Computed values

HISS run on Al6Cu2PtRu3 in I4mm, tetragonal (remark: doubtful: the cell and its end members may not have kept one structure) finished: mixing energy relative to Ru2CuAl3 and Pt2CuAl3 in the P4/mmm structure = -30.96 meV atom⁻¹